DFT results

GGA-PBEsol predicts that orthorhombic Fr2Mn2BrCl5 (Amm2) (remark: not the ground state) has a calculated band gap E_g of 0.99 eV.